Crystal & Space group & expt. & Functional & Incompressibility [GPa] \\
\hline
SrSi$_{2}$ & P$\bar{3}$m1 & SrSi2 (SrSi2 type, P4332): bulk modulus = 50.3 GPa & PET-OMAD-S (machine-learned potential) & 55 \\
LaBiAl$_{2}$O$_{6}$ & Fm$\bar{3}$m & - & DFT-PBEsol & 206 \\
Ag$_{3}$Cu$_{3}$Al$_{2}$ & Pmm2 & - & PET-OMat-S (machine-learned potential) & 109 \\
GaAlAsSb & P3m1 & - & DFT (LDA) & 64 \\
Ru$_{4}$GeSi$_{3}$ & R3 & - & MACE-MPA-0 (machine-learned potential) & 171 \\
BiSbSe$_{3}$ & R3m & - & PBE+D3(BJ) & 40 \\
SrHfRu$_{2}$Si$_{2}$ & P4mm & - & MACE-MPA-0 (machine-learned potential) & 88 \\
Al$_{2}$AsSb & P$\bar{4}$m2 & - & SevenNet-l3i5 (machine-learned potential) & 58 \\